Computed values

TASK run on BN [F-43m], Pd substituting for B, 1 in 27 finished: net spin magnetisation per cell = 3 μ_B, largest on-site spin moment = 1.262 μ_B
r2SCAN+rVV10 run on CdI2-type ZrTe2, Re-for-Zr substitution, 1/9 substitution (remark: doubtful) finished: net spin magnetisation per cell = 2.242 μ_B
GAM run on orthorhombic ordered Sc0.25Al0.75N [Amm2], C-for-N substitution (next to 4 Al), 1/32 substitution finished: net spin magnetisation per cell = 1 μ_B, largest on-site spin moment = 0.339 μ_B
PBEsol+SOC run on rhombohedral SrI2 [R-3m], Se-for-I substitution (site 2 of 2), 1/16 substitution finished: net spin magnetisation per cell = 0.942 μ_B, largest on-site spin moment = 0.398 μ_B, maximum absolute m_orb over all atomic sites = 0.016 μ_B